Simulation summary

Formula; System; Functional; Remark; Shortest interfacial O-Si bond, adsorbate O to substrate Si [Å]
SO2 adsorbed on a bare NiSi(010) slab, Pnma convention with the shortest lattice constant along b; molecular adsorption, coverage 0.89 nm⁻²; rev-vdW-DF2; "may include a relaxation of the slab itself; the thin slab distorts; the surface is metastable, as it has a lower form"; 1.73